Simulation summary

ScSb2Se2S2Br [C2/m, No. 12], -2% uniaxial strain along [010] by r2SCAN+D3(BJ) => energy relative to the unstrained cell 2.777 meV/atom, uniaxial stress, positive in tension -1.784 GPa
Ga2AlP2As [I-4m2, No. 119], -2.25% biaxial strain in the (001) plane, other dimensions held by r2SCAN-L => energy relative to the unstrained cell 15.08 meV/atom, mean in-plane stress, positive in tension -4.530 GPa
W2Se3Te [P3m1], +3% biaxial strain in the (0001) plane by optB88-vdW => energy relative to the unstrained cell 23.70 meV/atom, mean in-plane stress, positive in tension 5.310 GPa
MgZn2SSe2 [I-4m2, No. 119], +3% biaxial strain in the (100) plane by PET-OMAD-S (machine-learned potential) => energy relative to the unstrained cell 13.68 meV/atom, mean in-plane stress, positive in tension 3.190 GPa
TaMo3 [Immm, No. 71], +1.5% shear strain between [010] and [001] by EAM (force field) => energy relative to the unstrained cell 1.265 meV/atom, shear stress 1.674 GPa
4H-GaSe, -1% uniaxial strain along [11-20] by CHGNet 0.3.0+D3(BJ) (machine-learned potential) => energy relative to the unstrained cell 0.160 meV/atom, uniaxial stress, positive in tension -0.286 GPa
wurtzite InP [P6_3mc, No. 186], -0.8% biaxial strain in the (11-20) plane by r²SCAN => energy relative to the unstrained cell 1.349 meV/atom, mean in-plane stress, positive in tension -1.041 GPa
cubic Sr2Si [Fm-3m], +1.6% biaxial strain in the (001) plane by r²SCAN => energy relative to the unstrained cell 4.256 meV/atom, mean in-plane stress, positive in tension 1.197 GPa
ScGa2Al2N5 [R3m, No. 160], +1% biaxial strain in the (0001) plane by PET-OMat-S (machine-learned potential) => energy relative to the unstrained cell 2.729 meV/atom, mean in-plane stress, positive in tension 3.642 GPa
MnAl [Pm-3m, No. 221], +1.6% biaxial strain in the (110) plane, other dimensions held by MACE-MPA-0 (machine-learned potential) => energy relative to the unstrained cell 5.183 meV/atom, mean in-plane stress, positive in tension 3.804 GPa
SnTaNbO6 [Cm], +1% biaxial strain in the (001) plane by SevenNet-l3i5 (machine-learned potential) => energy relative to the unstrained cell 1.708 meV/atom, mean in-plane stress, positive in tension 1.830 GPa
SnSi3 [R-3m], +1.5% biaxial strain in the (0001) plane by CHGNet 0.3.0 (machine-learned potential) => energy relative to the unstrained cell 1.868 meV/atom, mean in-plane stress, positive in tension 1.000 GPa
In2GaAlP3Sb [Cm, No. 8], -2% biaxial strain in the (001) plane by PET-OMAD-S (machine-learned potential) => energy relative to the unstrained cell 5.643 meV/atom, mean in-plane stress, positive in tension -1.838 GPa
SnGe5S2Te4 [Cm, No. 8], -2% uniaxial strain along [100] by GGA-PBEsol (remark: doubtful: a reported test of magnetic order or of stability may not show what is said of it) => energy relative to the unstrained cell -0.433 meV/atom
Ti3Ir2Pt [P4/mmm, No. 123], -1.2% biaxial strain in the (001) plane by PET-OMAD-S (machine-learned potential) => energy relative to the unstrained cell 4.258 meV/atom, mean in-plane stress, positive in tension -3.930 GPa
CaTe [P6_3/mmc, No. 194], +1% uniaxial strain along [1-100] by vdW-DF3-opt1 => energy relative to the unstrained cell 0.524 meV/atom, uniaxial stress, positive in tension 0.536 GPa
wurtzite MgTe, +0.75% biaxial strain in the (0001) plane by r²SCAN => energy relative to the unstrained cell 0.785 meV/atom, mean in-plane stress, positive in tension 0.497 GPa
CsCdTlCl6 [P312, No. 149], +0.75% biaxial strain in the (0001) plane by r²SCAN => energy relative to the unstrained cell 0.370 meV/atom, mean in-plane stress, positive in tension 0.226 GPa
CuC2NH2Br [P-1, No. 2], -1.2% biaxial strain in the (010) plane by rVV10 => energy relative to the unstrained cell 0.258 meV/atom, mean in-plane stress, positive in tension -0.239 GPa
Mg5S3SeTe [Imm2], +2.25% shear strain between [100] and [010] by MS0 => energy relative to the unstrained cell 0.527 meV/atom, shear stress 0.297 GPa
YSc2InN4 [Pmm2, No. 25], +1% biaxial strain in the (010) plane by r²SCAN => energy relative to the unstrained cell 2.680 meV/atom, mean in-plane stress, positive in tension 3.563 GPa
MgBi2O6 [P4_2/mnm, No. 136], +2% uniaxial strain along [001] by optB88-vdW => energy relative to the unstrained cell 3.175 meV/atom, uniaxial stress, positive in tension 3.704 GPa
Mn2CoAl [F-43m, No. 216], +1.5% shear strain between [110] and [001] by r2SCAN+rVV10 => energy relative to the unstrained cell 1.099 meV/atom, shear stress 1.848 GPa
HfSnPt2Se8 [P2/m], +2.4% uniaxial strain along [100] by r2SCAN+D3(BJ) => energy relative to the unstrained cell 4.136 meV/atom, uniaxial stress, positive in tension 2.347 GPa